Task: estimate the DD-PBE0 on HSE06 geometries result for a defect pair of interstitial H and N-site C (H_i–C_N) in wurtzite AlN in P6_3mc (charge -1, spin 1/2, about Cs symmetry, nucleus: Al with 4 N at 1.90 to 1.93 Å and 1 H at 2.10 Å, 2.1 Å from the atom with the most spin, mean of 2 alike) (remark: this charge is never the stable one; the isotropic part lacks core polarization).
Answer: ²⁷Al isotropic hyperfine coupling constant -11.6 MHz and ²⁷Al anisotropic hyperfine constant b (A∥ = a + 2b) 3.39 MHz

Q: What does DD-PBE0 on HSE06 geometries give for interstitial O in alpha-Al2O3 in R-3c (charge +1, spin 1/2, about C1 symmetry, nucleus: Al with 6 O at 1.81 to 1.98 Å, 2.44 Å from the atom with the most spin) (remark: the isotropic part lacks core polarization)?
A: The ²⁷Al isotropic hyperfine coupling constant is 5.05 MHz and the ²⁷Al anisotropic hyperfine constant b (A∥ = a + 2b) is 1.62 MHz.